| crystal | space group | system | functional | remark | defect formation enthalpy ΔH$_{f}$ [eV] |
|---|---|---|---|---|---|
| SnMg$_{4}$SiO$_{8}$ | #12 | neutral Sn antisite on the Mg site (4-fold site), 28-atom cell, μ$_{i}$ = μ$_{i}$(pure element) | r2SCAN+rVV10 | doubtful: it includes the strain energy of another functional's geometry | 4.77 |
| In$_{4}$AuBa$_{2}$Ge$_{3}$ | #115 | neutral In antisite on the Ba site, 30-atom cell, μ$_{i}$ = μ$_{i}$(pure element) | BEEF-vdW | doubtful: it includes the strain energy of another functional's geometry | 2.09 |